Simulation summary

polar orthorhombic (Pca21) Hf0.5Zr0.5O2 with Gd on 6.25% of the cation sites, Ge on 3.12% of the cation sites and compensating vacancies on 1.56% of the O sites, stress-free, one quasi-random Zr15Hf14Gd2GeO63 cell, single domain, axis 1 the long one and 3 along the polarization as counted from fluorite by r²SCAN+rVV10 → clamped-ion C33 436 GPa